Relaxed structures from a DFT study of Ni(CH2CHCH2)Cp adsorbed on Ni-terminated δ-Ni2Si(100) (axes b < a < c) precovered with 5.7 CH3 per nm²

They can include metastable forms and reference structures, such as a clean host or a free molecule. Learned potentials proposed many of the starting structures, and made any amorphous part.

A slab (C14H28Ni49Si24), relaxed in rev-vdW-DF2 with the first 32 atoms held:
115
Lattice="10.2355 0 0 -0.551 10.2207 0 0 0 27.5" pbc="T T F"
Ni 0.311 1.679 6
Ni 7.85 4.234 6
Ni 5.154 6.789 6
Ni 2.457 9.344 6
Ni 4.737 0.949 6.646
Ni 2.041 3.504 6.646
Ni 9.58 6.059 6.646
Ni 6.883 8.614 6.646
Si 9.008 0.055 6.872
Si 6.311 2.61 6.872
Si 3.615 5.165 6.872
Si 0.918 7.72 6.872
Si 2.542 1.332 7.232
Si -0.155 3.887 7.232
Si 7.384 6.443 7.232
Si 4.687 8.998 7.232
Ni 8.507 2.226 7.459
Ni 5.81 4.782 7.459
Ni 3.114 7.337 7.459
Ni 0.417 9.892 7.459
Ni 6.777 0.401 8.104
Ni 4.081 2.956 8.104
Ni 1.384 5.511 8.104
Ni 8.923 8.067 8.104
Ni 0.762 2.154 8.508
Ni 8.3 4.709 8.508
Ni 5.604 7.264 8.508
Ni 2.907 9.819 8.508
Ni 9.268 0.329 9.154
Ni 6.571 2.884 9.154
Ni 3.874 5.439 9.154
Ni 1.178 7.994 9.154
Si 4.981 1.215 9.328
Si 7.141 8.872 9.34
Si 2.286 3.768 9.362
Si 9.829 6.323 9.384
Si 8.737 2.471 9.789
Si 6.055 5.04 9.779
Si 3.343 7.588 9.763
Si 0.658 10.141 9.786
Ni 4.933 9.257 9.937
Ni 2.773 1.589 9.973
Ni 0.073 4.128 9.968
Ni 7.63 6.691 9.988
Ni 4.504 3.404 10.54
Ni 7.202 0.849 10.558
Ni 1.761 5.932 10.559
Ni 9.371 8.496 10.56
Ni 0.366 1.752 10.983
Ni 7.931 4.301 10.984
Ni 5.213 6.862 11.008
Ni 2.524 9.423 11.009
Ni 4.703 0.937 11.562
Ni 2.006 3.479 11.63
Ni 6.86 8.581 11.571
Ni 9.578 6.026 11.666
Si 3.587 5.124 11.971
Si 6.252 2.552 12.06
Ni 3.102 7.343 12.124
Si 8.403 10.216 12.056
Ni 8.483 2.205 12.239
Ni 5.815 4.765 12.195
Si 0.864 7.67 12.156
Ni 0.402 9.888 12.203
Si 4.663 8.99 12.337
Si 2.555 1.37 12.409
Si -0.119 3.92 12.413
Si 7.422 6.456 12.415
Ni 6.769 0.395 12.888
Ni 4.122 2.978 12.936
Ni 1.515 5.586 13.025
Ni 8.904 8.121 12.952
C 1.863 0.586 14.059
H 8.593 2.353 14.065
C 9.38 3.176 14.061
H 5.952 4.866 14.082
C 6.652 5.748 14.067
H 0.515 10.008 14.076
C 5.024 9.451 14.237
H 2.72 0.145 14.585
H 8.91 4.008 14.6
H 3.682 5.934 14.562
H 6.116 6.575 14.554
H 5.831 10.209 14.56
H 1.448 1.415 14.65
H -0.029 2.76 14.652
H 7.505 5.443 14.69
H 4.1 9.85 14.674
H 5.322 8.525 14.751
C 4.298 2.788 14.879
C 2.653 6.096 14.873
C 8.528 8.258 14.862
H 1.88 3.994 14.976
H 5.17 2.16 15.119
C 1.676 5.056 15.096
H 7.483 8.527 15.064
H 4.458 3.791 15.31
H 8.752 7.29 15.332
H 9.182 9.034 15.292
H 3.408 2.346 15.354
C 2.232 7.262 15.643
H 2.746 8.22 15.65
C 0.69 5.605 16.026
C 0.983 6.977 16.254
H -0.187 5.074 16.389
H 0.376 7.674 16.825
Ni 2.484 5.761 17.034
H 4.933 5.261 17.277
H 3.176 3.474 17.775
C 4.303 5.943 17.858
H 4.724 6.934 18.038
C 2.646 4.247 18.342
C 3.326 5.422 18.746
H 1.773 3.908 18.903
H 2.961 6.02 19.587

A slab (C14H28Ni49Si24), relaxed in rev-vdW-DF2 with the first 32 atoms held:
115
Lattice="10.2355 0 0 -0.551 10.2207 0 0 0 27.5" pbc="T T F"
Ni 0.311 1.679 6
Ni 7.85 4.234 6
Ni 5.154 6.789 6
Ni 2.457 9.344 6
Ni 4.737 0.949 6.646
Ni 2.041 3.504 6.646
Ni 9.58 6.059 6.646
Ni 6.883 8.614 6.646
Si 9.008 0.055 6.872
Si 6.311 2.61 6.872
Si 3.615 5.165 6.872
Si 0.918 7.72 6.872
Si 2.542 1.332 7.232
Si -0.155 3.887 7.232
Si 7.384 6.443 7.232
Si 4.687 8.998 7.232
Ni 8.507 2.226 7.459
Ni 5.81 4.782 7.459
Ni 3.114 7.337 7.459
Ni 0.417 9.892 7.459
Ni 6.777 0.401 8.104
Ni 4.081 2.956 8.104
Ni 1.384 5.511 8.104
Ni 8.923 8.067 8.104
Ni 0.762 2.154 8.508
Ni 8.3 4.709 8.508
Ni 5.604 7.264 8.508
Ni 2.907 9.819 8.508
Ni 9.268 0.329 9.154
Ni 6.571 2.884 9.154
Ni 3.874 5.439 9.154
Ni 1.178 7.994 9.154
Si 4.989 1.211 9.328
Si 2.294 3.773 9.347
Si 9.833 6.319 9.343
Si 7.126 8.877 9.336
Si 0.662 10.149 9.744
Si 8.757 2.488 9.779
Si 6.04 5.025 9.791
Si 3.348 7.591 9.794
Ni 2.792 1.596 9.946
Ni 7.623 6.692 9.94
Ni 0.085 4.142 9.972
Ni 4.92 9.241 9.982
Ni 7.189 0.862 10.53
Ni 9.352 8.508 10.522
Ni 4.506 3.407 10.569
Ni 1.817 5.949 10.599
Ni 0.397 1.679 11.022
Ni 7.913 4.34 10.982
Ni 5.245 6.848 10.985
Ni 2.431 9.421 11.039
Ni 4.727 0.906 11.56
Ni 1.999 3.48 11.593
Ni 9.563 6.073 11.617
Ni 6.89 8.584 11.597
Si 8.972 0.04 11.949
Si 0.904 7.695 12.034
Si 6.249 2.543 12.095
Si 3.56 5.098 12.101
Ni 8.492 2.246 12.163
Ni 3.139 7.326 12.206
Si 2.533 1.295 12.345
Ni 5.796 4.761 12.256
Si -0.147 3.948 12.359
Si 7.428 6.478 12.386
Si 4.754 9.028 12.38
Ni 0.379 9.879 12.41
Ni 6.84 0.426 12.927
Ni 4.076 2.929 12.901
Ni 8.999 8.168 12.936
Ni 1.423 5.575 13.013
H 8.597 2.344 13.99
C 9.443 3.099 14.007
H 3.277 7.451 14.037
C 4.008 8.315 14.019
H 5.977 4.977 14.115
C 6.776 5.784 14.089
C 3.018 1.663 14.255
C -0.292 9.437 14.314
H 0.043 2.558 14.475
H 3.489 9.13 14.54
H 3.761 2.478 14.587
H 7.628 5.356 14.636
H 4.858 7.969 14.622
H 10.033 0.138 14.697
H 3.447 0.737 14.659
H 1.605 3.833 14.726
H 9.072 3.883 14.683
H 6.352 6.625 14.655
H 9.263 8.596 14.697
H 2.087 1.896 14.793
H 0.675 9.259 14.803
C 6.805 0.292 14.876
C 1.795 4.856 15.026
H -0.251 5.832 14.953
C 0.807 5.892 15.19
H 6.555 9.504 15.202
H 5.795 0.51 15.261
H 7.51 1.026 15.304
C 2.958 5.248 15.813
H 3.884 4.679 15.877
C 1.385 6.897 16.068
C 2.727 6.535 16.366
H 0.886 7.811 16.38
H 3.435 7.121 16.946
Ni 1.357 5.114 17.121
H 0.835 2.692 17.579
H 9.259 4.459 17.815
C 1.49 3.384 18.118
C -0.229 5.063 18.341
H 2.473 2.989 18.382
H 9.635 5.99 18.78
C 0.929 4.443 18.88
H 1.476 4.892 19.714

A slab (C14H28Ni49Si24), relaxed in rev-vdW-DF2 with the first 32 atoms held:
115
Lattice="10.2355 0 0 -0.551 10.2207 0 0 0 27.5" pbc="T T F"
Ni 0.311 1.679 6
Ni 7.85 4.234 6
Ni 5.154 6.789 6
Ni 2.457 9.344 6
Ni 4.737 0.949 6.646
Ni 2.041 3.504 6.646
Ni 9.58 6.059 6.646
Ni 6.883 8.614 6.646
Si 9.008 0.055 6.872
Si 6.311 2.61 6.872
Si 3.615 5.165 6.872
Si 0.918 7.72 6.872
Si 2.542 1.332 7.232
Si -0.155 3.887 7.232
Si 7.384 6.443 7.232
Si 4.687 8.998 7.232
Ni 8.507 2.226 7.459
Ni 5.81 4.782 7.459
Ni 3.114 7.337 7.459
Ni 0.417 9.892 7.459
Ni 6.777 0.401 8.104
Ni 4.081 2.956 8.104
Ni 1.384 5.511 8.104
Ni 8.923 8.067 8.104
Ni 0.762 2.154 8.508
Ni 8.3 4.709 8.508
Ni 5.604 7.264 8.508
Ni 2.907 9.819 8.508
Ni 9.268 0.329 9.154
Ni 6.571 2.884 9.154
Ni 3.874 5.439 9.154
Ni 1.178 7.994 9.154
Si 4.982 1.22 9.309
Si 2.305 3.766 9.318
Si 7.129 8.884 9.328
Si 9.839 6.333 9.399
Si 8.726 2.487 9.795
Si 6.062 5.03 9.794
Si 3.322 7.57 9.789
Si 0.661 10.12 9.787
Ni 2.763 1.575 9.934
Ni 0.112 4.149 9.93
Ni 7.616 6.708 9.943
Ni 4.912 9.254 9.886
Ni 1.818 5.933 10.534
Ni 9.338 8.483 10.541
Ni 7.121 0.873 10.628
Ni 4.532 3.378 10.575
Ni 0.373 1.76 11.018
Ni 8.031 4.375 10.997
Ni 5.135 6.838 11.04
Ni 2.55 9.356 10.961
Ni 4.63 0.937 11.544
Ni 2.092 3.456 11.554
Ni 6.729 8.653 11.563
Si 9.107 0.122 11.699
Ni 9.62 6.207 11.688
Si 3.631 5.146 11.964
Si 6.181 2.42 12.174
Ni 5.866 4.697 12.177
Ni 0.487 9.733 12.177
Ni 8.428 2.288 12.296
Si -0.125 3.922 12.275
Si 7.384 6.496 12.279
Si 4.583 9.068 12.257
Si 2.534 1.339 12.379
Ni 2.969 7.35 12.427
Ni 1.465 5.421 12.876
Ni 8.682 8.333 12.915
Ni 4.093 2.952 13.058
Si 0.692 7.591 13.111
Ni 7.639 0.243 13.389
Ni 5.191 0.574 13.907
H 0.26 10.129 13.926
C 1.709 0.596 13.969
H 5.998 4.977 13.99
C 6.836 5.737 13.984
H 8.513 2.927 14.055
C 0.284 4.242 14.219
C 3.358 6.929 14.334
C 8.325 1.876 14.405
H 4.403 6.617 14.415
H 1.316 1.482 14.482
H 7.694 5.246 14.464
H 5.353 8.25 14.461
H 2.466 0.104 14.592
H 0.512 3.245 14.613
H 1.145 4.875 14.587
H 6.45 6.538 14.632
H 7.943 7.958 14.626
H 9.63 4.652 14.715
C 7.944 9.072 14.731
H 2.751 6.151 14.814
H 9.252 1.541 14.896
H 6.005 3.343 14.922
H 3.184 7.865 14.88
H 3.633 4.525 15.007
C 5.391 9.21 14.975
C 5.064 2.82 15.061
C 3.779 3.456 15.125
C 0.47 7.581 15.058
H 7.538 2.018 15.152
H 8.842 9.466 15.213
C 6.736 9.649 15.233
H 9.753 7.097 15.315
H 0.462 8.597 15.479
H 1.262 7.026 15.574
C 4.984 1.571 15.777
H 4.699 9.241 15.827
H 7.426 0.173 16.021
C 2.946 2.623 15.957
H 1.92 2.851 16.244
H 5.842 1.154 16.3
C 3.658 1.502 16.338
H 3.284 0.688 16.96

A slab (C14H28Ni49Si24), relaxed in rev-vdW-DF2 with the first 32 atoms held:
115
Lattice="10.2355 0 0 -0.551 10.2207 0 0 0 27.5" pbc="T T F"
Ni 0.311 1.679 6
Ni 7.85 4.234 6
Ni 5.154 6.789 6
Ni 2.457 9.344 6
Ni 4.737 0.949 6.646
Ni 2.041 3.504 6.646
Ni 9.58 6.059 6.646
Ni 6.883 8.614 6.646
Si 9.008 0.055 6.872
Si 6.311 2.61 6.872
Si 3.615 5.165 6.872
Si 0.918 7.72 6.872
Si 2.542 1.332 7.232
Si -0.155 3.887 7.232
Si 7.384 6.443 7.232
Si 4.687 8.998 7.232
Ni 8.507 2.226 7.459
Ni 5.81 4.782 7.459
Ni 3.114 7.337 7.459
Ni 0.417 9.892 7.459
Ni 6.777 0.401 8.104
Ni 4.081 2.956 8.104
Ni 1.384 5.511 8.104
Ni 8.923 8.067 8.104
Ni 0.762 2.154 8.508
Ni 8.3 4.709 8.508
Ni 5.604 7.264 8.508
Ni 2.907 9.819 8.508
Ni 9.268 0.329 9.154
Ni 6.571 2.884 9.154
Ni 3.874 5.439 9.154
Ni 1.178 7.994 9.154
Si 4.983 1.206 9.275
Si 2.274 3.771 9.319
Si 9.835 6.31 9.331
Si 7.13 8.871 9.283
Si 8.754 2.491 9.777
Si 6.046 5.037 9.774
Si 3.361 7.603 9.769
Si 0.66 10.135 9.775
Ni 2.783 1.592 9.918
Ni 7.636 6.696 9.93
Ni 4.931 9.255 9.944
Ni 0.068 4.126 10.007
Ni 7.202 0.864 10.519
Ni 4.494 3.403 10.525
Ni 1.783 5.95 10.539
Ni 9.371 8.488 10.538
Ni 0.406 1.698 11.02
Ni 7.861 4.332 11.04
Ni 5.254 6.809 11.08
Ni 2.459 9.444 11.094
Ni 4.718 0.97 11.502
Ni 6.9 8.583 11.51
Ni 2.042 3.487 11.578
Ni 9.59 6.065 11.598
Si 8.964 0.019 11.902
Si 3.596 5.134 11.94
Si 6.288 2.577 11.958
Ni 3.128 7.345 12.14
Si 0.9 7.696 12.085
Ni 8.508 2.215 12.193
Si 2.545 1.345 12.324
Si 7.414 6.436 12.339
Si 4.684 8.997 12.3
Si -0.099 3.948 12.409
Ni 5.788 4.751 12.391
Ni 0.363 9.883 12.388
Ni 6.776 0.395 12.83
Ni 4.189 3.023 12.973
Ni 1.499 5.595 12.983
Ni 8.986 8.171 12.987
H 8.63 2.297 14.012
C 9.396 3.14 14.031
C 5.113 9.416 14.202
H 0.655 0.203 14.281
C 2.851 1.539 14.256
C 7.707 6.718 14.262
C 5.274 3.962 14.446
H 5.974 4.826 14.381
C 9.693 9.522 14.391
H 3.548 6.282 14.51
H 5.891 10.211 14.515
H 3.068 0.529 14.636
H 3.696 2.173 14.632
H 0 2.724 14.608
H 8.903 3.941 14.598
H 8.482 7.453 14.625
H 1.937 1.916 14.737
H 8.05 5.758 14.67
H 6.766 7.017 14.746
H 5.472 8.488 14.666
H 4.186 9.739 14.693
C 2.514 6.245 14.847
H 8.743 9.912 14.793
H 5.849 3.149 14.919
H 2.086 4.034 14.883
C 1.726 5.047 15.044
H 4.467 4.297 15.117
H -0.045 8.873 15.12
C 1.926 7.29 15.678
H 2.273 8.32 15.709
C 0.692 5.386 16.022
C 0.755 6.777 16.301
H -0.067 4.699 16.389
H 0.059 7.336 16.923
Ni 2.468 5.799 16.988
H 4.977 5.687 17.166
H 3.548 3.626 17.662
C 4.258 6.247 17.774
H 4.519 7.288 17.973
C 2.905 4.295 18.245
C 3.396 5.557 18.667
H 2.112 3.806 18.813
H 2.962 6.066 19.533

A slab (C14H28Ni49Si24), relaxed in rev-vdW-DF2 with the first 32 atoms held:
115
Lattice="10.2355 0 0 -0.551 10.2207 0 0 0 27.5" pbc="T T F"
Ni 0.311 1.679 6
Ni 7.85 4.234 6
Ni 5.154 6.789 6
Ni 2.457 9.344 6
Ni 4.737 0.949 6.646
Ni 2.041 3.504 6.646
Ni 9.58 6.059 6.646
Ni 6.883 8.614 6.646
Si 9.008 0.055 6.872
Si 6.311 2.61 6.872
Si 3.615 5.165 6.872
Si 0.918 7.72 6.872
Si 2.542 1.332 7.232
Si -0.155 3.887 7.232
Si 7.384 6.443 7.232
Si 4.687 8.998 7.232
Ni 8.507 2.226 7.459
Ni 5.81 4.782 7.459
Ni 3.114 7.337 7.459
Ni 0.417 9.892 7.459
Ni 6.777 0.401 8.104
Ni 4.081 2.956 8.104
Ni 1.384 5.511 8.104
Ni 8.923 8.067 8.104
Ni 0.762 2.154 8.508
Ni 8.3 4.709 8.508
Ni 5.604 7.264 8.508
Ni 2.907 9.819 8.508
Ni 9.268 0.329 9.154
Ni 6.571 2.884 9.154
Ni 3.874 5.439 9.154
Ni 1.178 7.994 9.154
Si 4.984 1.218 9.327
Si 2.293 3.763 9.342
Si 9.851 6.323 9.337
Si 7.146 8.882 9.282
Si 6.047 5.059 9.735
Si 3.371 7.589 9.742
Si 8.741 2.493 9.767
Si 0.663 10.144 9.767
Ni 7.64 6.695 9.889
Ni 4.937 9.244 9.897
Ni 2.79 1.582 9.97
Ni 0.094 4.155 9.966
Ni 7.161 0.852 10.578
Ni 4.526 3.463 10.601
Ni 1.88 5.991 10.609
Ni 9.359 8.476 10.577
Ni 0.365 1.779 10.975
Ni 7.817 4.318 11.019
Ni 2.528 9.33 11.023
Ni 5.099 6.744 11.128
Ni 6.897 8.563 11.496
Ni 4.725 0.895 11.568
Ni 2.095 3.476 11.601
Ni 9.649 6.031 11.595
Si 8.399 10.207 11.9
Si 6.258 2.577 11.997
Si 0.938 7.678 12.033
Si 3.629 5.125 12.119
Ni 0.361 9.86 12.141
Ni 8.467 2.185 12.186
Si 7.436 6.385 12.174
Si 4.683 8.95 12.185
Si 2.549 1.324 12.329
Si -0.099 3.859 12.308
Ni 5.817 4.748 12.618
Ni 3.092 7.347 12.632
Ni 6.792 0.283 13.008
Ni 4.178 2.798 13.032
Ni 1.548 5.376 13.041
Ni 8.905 7.905 13.127
Ni 5.992 7.522 13.578
C 1.616 0.695 13.913
C 9.17 3.422 13.938
H 0.211 10.176 13.899
H 8.368 2.639 13.958
H 8.638 4.342 14.206
H 1.164 1.61 14.316
H 9.864 5.72 14.35
C 2.391 7.899 14.441
H 1.458 8.466 14.429
H 2.333 0.275 14.621
C 5.757 4.401 14.597
C 9.534 6.725 14.594
H 4.179 0.737 14.694
C 4.198 1.829 14.746
H 9.882 3.149 14.728
H 1.71 3.46 14.843
H 6.553 3.686 14.828
C 1.87 4.541 14.787
H 3.194 8.565 14.786
C 8.737 0.437 15.003
C 7.337 0.71 14.952
H 4.789 4.056 14.961
C 6.036 5.749 15.034
H 4.015 6.338 15.024
C 6.103 9.677 15.012
H 9.514 1.186 15.086
H 2.276 7.067 15.143
H 0.125 7.231 15.105
C 7.109 8.619 15.09
C 8.403 9.283 15.051
H 6.888 1.675 15.169
H 2.878 4.754 15.165
C 5.022 6.682 15.228
H 5.091 2.132 15.303
H 3.31 2.186 15.293
H 8.684 6.647 15.283
H 5.068 9.558 15.322
H 1.133 5.051 15.432
H 7.055 5.94 15.377
H 9.328 8.86 15.426
H 7.013 7.8 15.798
H 5.098 7.481 15.964

A slab (C14H28Ni49Si24), relaxed in rev-vdW-DF2 with the first 32 atoms held:
115
Lattice="10.2355 0 0 -0.551 10.2207 0 0 0 27.5" pbc="T T F"
Ni 0.311 1.679 6
Ni 7.85 4.234 6
Ni 5.154 6.789 6
Ni 2.457 9.344 6
Ni 4.737 0.949 6.646
Ni 2.041 3.504 6.646
Ni 9.58 6.059 6.646
Ni 6.883 8.614 6.646
Si 9.008 0.055 6.872
Si 6.311 2.61 6.872
Si 3.615 5.165 6.872
Si 0.918 7.72 6.872
Si 2.542 1.332 7.232
Si -0.155 3.887 7.232
Si 7.384 6.443 7.232
Si 4.687 8.998 7.232
Ni 8.507 2.226 7.459
Ni 5.81 4.782 7.459
Ni 3.114 7.337 7.459
Ni 0.417 9.892 7.459
Ni 6.777 0.401 8.104
Ni 4.081 2.956 8.104
Ni 1.384 5.511 8.104
Ni 8.923 8.067 8.104
Ni 0.762 2.154 8.508
Ni 8.3 4.709 8.508
Ni 5.604 7.264 8.508
Ni 2.907 9.819 8.508
Ni 9.268 0.329 9.154
Ni 6.571 2.884 9.154
Ni 3.874 5.439 9.154
Ni 1.178 7.994 9.154
Si 4.975 1.225 9.332
Si 2.293 3.767 9.347
Si 9.829 6.326 9.349
Si 7.147 8.866 9.333
Si 8.744 2.477 9.737
Si 6.066 5.034 9.785
Si 3.341 7.578 9.783
Si 0.654 10.158 9.789
Ni 4.93 9.252 9.881
Ni 2.769 1.578 10.001
Ni 0.088 4.143 9.953
Ni 7.619 6.684 10.004
Ni 7.199 0.841 10.535
Ni 4.488 3.437 10.543
Ni 1.794 5.943 10.548
Ni 9.378 8.504 10.549
Ni 0.269 1.773 11.049
Ni 7.952 4.202 11.045
Ni 5.204 6.866 11.006
Ni 2.529 9.398 11.012
Ni 4.723 0.927 11.577
Ni 2.02 3.474 11.585
Ni 9.553 6.038 11.588
Ni 6.875 8.6 11.582
Si 8.969 0.009 12.015
Si 6.272 2.564 11.988
Si 3.564 5.113 12.148
Ni 5.815 4.777 12.18
Ni 3.113 7.331 12.211
Si 0.876 7.664 12.151
Si 4.707 9.004 12.212
Ni 0.418 9.895 12.194
Si 2.571 1.374 12.408
Si -0.179 3.859 12.368
Si 7.421 6.488 12.411
Ni 8.454 2.172 12.471
Ni 6.804 0.423 12.95
Ni 4.133 2.961 12.934
Ni 1.395 5.513 12.9
Ni 8.957 8.113 12.951
C 1.819 0.635 14.048
H 5.921 4.864 14.025
C 6.678 5.704 14.03
H 0.509 10.023 14.072
C 0.226 4.323 14.26
C 7.868 1.643 14.361
H 2.674 0.266 14.628
H 1.34 1.477 14.567
H 0.982 5.137 14.568
H 7.532 5.303 14.596
H 6.184 6.516 14.586
H 7.085 0.902 14.724
H 9.523 4.652 14.727
H 8.805 1.324 14.841
H 7.532 2.605 14.777
H 0.6 3.417 14.756
C 4.159 2.726 14.87
C 9.079 8.054 14.906
H 3.619 8.991 14.869
H 4.394 1.688 15.148
H 6.286 8.601 15.125
H -0.108 7.885 15.201
H 3.184 3.012 15.298
H 4.937 3.387 15.287
H 8.749 9.034 15.291
H 8.453 7.268 15.354
H 3.514 5.608 15.504
C 4.187 9.044 15.796
C 5.585 8.822 15.926
C 3.145 6.035 16.443
H 2.091 6.323 16.44
H 5.698 5.2 16.769
Ni 4.478 7.404 16.997
C 3.648 9.355 17.103
C 5.889 8.902 17.325
H 2.606 9.582 17.317
C 5.205 5.656 17.633
C 3.787 5.74 17.678
H 6.872 8.745 17.764
C 4.704 9.293 18.037
H 5.772 5.626 18.565
H 3.248 5.795 18.628
H 4.63 9.458 19.108

A slab (C14H28Ni49Si24), relaxed in rev-vdW-DF2 with the first 32 atoms held:
115
Lattice="10.2355 0 0 -0.551 10.2207 0 0 0 25" pbc="T T F"
Ni 0.311 1.679 6
Ni 7.85 4.234 6
Ni 5.154 6.789 6
Ni 2.457 9.344 6
Ni 4.737 0.949 6.646
Ni 2.041 3.504 6.646
Ni 9.58 6.059 6.646
Ni 6.883 8.614 6.646
Si 9.008 0.055 6.872
Si 6.311 2.61 6.872
Si 3.615 5.165 6.872
Si 0.918 7.72 6.872
Si 2.542 1.332 7.232
Si -0.155 3.887 7.232
Si 7.384 6.443 7.232
Si 4.687 8.998 7.232
Ni 8.507 2.226 7.459
Ni 5.81 4.782 7.459
Ni 3.114 7.337 7.459
Ni 0.417 9.892 7.459
Ni 6.777 0.401 8.104
Ni 4.081 2.956 8.104
Ni 1.384 5.511 8.104
Ni 8.923 8.067 8.104
Ni 0.762 2.154 8.508
Ni 8.3 4.709 8.508
Ni 5.604 7.264 8.508
Ni 2.907 9.819 8.508
Ni 9.268 0.329 9.154
Ni 6.571 2.884 9.154
Ni 3.874 5.439 9.154
Ni 1.178 7.994 9.154
Si 4.982 1.222 9.304
Si 9.839 6.304 9.326
Si 7.127 8.868 9.296
Si 2.283 3.782 9.407
Si 8.749 2.487 9.78
Si 5.998 5.028 9.809
Si 3.371 7.566 9.785
Si 0.666 10.133 9.779
Ni 2.773 1.584 9.941
Ni 7.628 6.682 9.913
Ni 4.931 9.265 9.936
Ni 0.059 4.118 10.029
Ni 7.197 0.867 10.526
Ni 4.454 3.356 10.539
Ni 1.755 5.931 10.509
Ni 9.354 8.484 10.496
Ni 0.426 1.715 11.03
Ni 7.823 4.331 11.041
Ni 5.301 6.892 11.035
Ni 2.499 9.357 11.086
Ni 4.703 0.936 11.523
Ni 6.928 8.597 11.539
Ni 9.527 6.068 11.572
Ni 2.084 3.572 11.663
Si 8.991 0.031 11.921
Si 6.256 2.613 11.995
Si 0.956 7.678 12.011
Ni 3.182 7.171 12.148
Ni 8.486 2.207 12.174
Ni 5.632 4.788 12.222
Si 2.513 1.339 12.31
Si 4.675 8.939 12.292
Ni 0.4 9.869 12.35
Si -0.134 3.921 12.393
Si 7.376 6.435 12.385
Ni 6.752 0.399 12.829
Ni 9.036 8.174 12.877
Ni 4.162 2.882 13.013
Si 3.518 5.068 13.048
Ni 1.305 5.603 12.951
H 8.633 2.223 14.001
C 9.359 3.096 13.993
C 2.788 1.564 14.221
C 5.103 9.435 14.173
C 7.285 6.308 14.313
C -0.238 9.288 14.321
H 6.293 0.12 14.495
H 8.834 3.882 14.544
H 3.573 2.298 14.629
H -0.02 2.732 14.578
H 6.611 5.48 14.609
H 10.218 0.047 14.693
H 3.051 0.588 14.651
H 1.854 1.933 14.666
H 6.162 2.408 14.708
H 8.28 6.104 14.733
H 5.585 8.586 14.669
H 0.74 9.023 14.746
H 4.138 9.641 14.656
H 4.506 7.053 14.793
H 6.904 7.234 14.768
H 9.269 8.545 14.763
C 0.806 5.622 14.855
H -0.271 5.495 15.008
Ni 4.668 4.31 15.064
H 2.919 6.33 15.336
C 4.003 6.257 15.335
H 1.086 6.602 15.274
H 1.325 4.82 15.403
C 5.878 2.756 15.714
H 7.616 4.152 16.187
H 4.444 1.101 16.355
C 6.922 3.39 16.53
C 4.632 5.694 16.483
C 5.255 1.775 16.618
H 5.627 6.009 16.809
H 2.981 4.351 16.893
C 4.054 4.536 17.018
C 6.881 2.868 17.799
H 4.561 3.967 17.795
C 5.85 1.856 17.851
H 7.522 3.158 18.631
H 5.582 1.274 18.732

A slab (C6H18Ni48Si24), relaxed in rev-vdW-DF2 with the first 32 atoms held:
96
Lattice="10.2355 0 0 -0.551 10.2207 0 0 0 27.5" pbc="T T F"
Ni 0.311 1.679 6
Ni 7.85 4.234 6
Ni 5.154 6.789 6
Ni 2.457 9.344 6
Ni 4.737 0.949 6.646
Ni 2.041 3.504 6.646
Ni 9.58 6.059 6.646
Ni 6.883 8.614 6.646
Si 9.008 0.055 6.872
Si 6.311 2.61 6.872
Si 3.615 5.165 6.872
Si 0.918 7.72 6.872
Si 2.542 1.332 7.232
Si -0.155 3.887 7.232
Si 7.384 6.443 7.232
Si 4.687 8.998 7.232
Ni 8.507 2.226 7.459
Ni 5.81 4.782 7.459
Ni 3.114 7.337 7.459
Ni 0.417 9.892 7.459
Ni 6.777 0.401 8.104
Ni 4.081 2.956 8.104
Ni 1.384 5.511 8.104
Ni 8.923 8.067 8.104
Ni 0.762 2.154 8.508
Ni 8.3 4.709 8.508
Ni 5.604 7.264 8.508
Ni 2.907 9.819 8.508
Ni 9.268 0.329 9.154
Ni 6.571 2.884 9.154
Ni 3.874 5.439 9.154
Ni 1.178 7.994 9.154
Si 4.991 1.213 9.347
Si 2.294 3.771 9.342
Si 9.83 6.318 9.338
Si 7.126 8.879 9.348
Si 0.661 10.149 9.744
Si 8.756 2.478 9.79
Si 6.04 5.024 9.795
Si 3.357 7.603 9.789
Ni 7.619 6.69 9.946
Ni 2.791 1.595 9.955
Ni 0.082 4.136 9.967
Ni 4.923 9.246 9.995
Ni 7.194 0.862 10.544
Ni 1.832 5.962 10.512
Ni 9.349 8.515 10.528
Ni 4.507 3.409 10.578
Ni 0.385 1.659 11.034
Ni 7.911 4.313 10.98
Ni 5.235 6.848 10.989
Ni 2.429 9.42 11.043
Ni 4.72 0.902 11.585
Ni 1.998 3.464 11.585
Ni 9.536 6.065 11.603
Ni 6.882 8.584 11.609
Si 8.97 0.029 11.998
Si 0.89 7.688 12.012
Si 6.248 2.536 12.115
Si 3.558 5.091 12.101
Ni 8.495 2.237 12.209
Ni 3.12 7.315 12.205
Ni 5.799 4.756 12.255
Si 2.524 1.296 12.361
Si -0.155 3.938 12.372
Si 7.415 6.478 12.388
Si 4.733 9.009 12.41
Ni 0.38 9.868 12.442
Ni 1.398 5.549 12.823
Ni 6.829 0.412 12.939
Ni 4.061 2.937 12.919
Ni 9.003 8.146 12.945
H 8.664 2.37 14.081
C 9.472 3.16 14.057
H 5.957 4.965 14.109
C 6.746 5.782 14.078
H 3.229 7.452 14.076
C 3.966 8.31 14.058
C 2.968 1.726 14.273
C -0.204 9.311 14.349
H 0.108 2.698 14.539
H 3.724 2.53 14.604
H 7.6 5.375 14.635
H 6.303 6.622 14.63
H 3.448 9.143 14.551
H 3.352 0.802 14.724
H 9.085 3.981 14.676
H 4.806 7.973 14.679
H 9.276 8.525 14.708
H 10.215 0.032 14.781
H 2.03 2.021 14.759
H 0.744 9.016 14.821
C 6.817 0.261 14.884
H 6.561 9.47 15.202
H 5.811 0.486 15.272
H 7.532 0.987 15.306
